Simulation summary

4H-SiC, (Mg_Si + C_i) complex, 4H polytype, quasi-cubic silicon site, -1 charge state, spin-1/2, approximately Cs symmetry by r2SCAN on HSE06 geometries -> total net spin on carbon atoms 0.76 electrons, total net spin on magnesium atoms 0.00 electrons, total net spin on silicon atoms 0.24 electrons